{"formula": "InAlSb2", "sg": "R3m", "case": "neutral Sb vacancy (next to 3 Al and 1 In), 28-atom cell", "xc": "r²SCAN", "avg. 1NN radial relaxation around the defect (+ outward, − inward) [angstrom]": -0.684, "largest displacement magnitude among host-lattice atoms [angstrom]": 3.024}
{"formula": "InGaP2", "sg": "P3m1", "case": "neutral phosphorus-on-gallium antisite (PGa) (site 1 of 3), calculated in a cell of 36 atoms", "xc": "PBE", "avg. 1NN radial relaxation around the defect (+ outward, − inward) [angstrom]": 0.026, "largest displacement magnitude among host-lattice atoms [angstrom]": 0.138}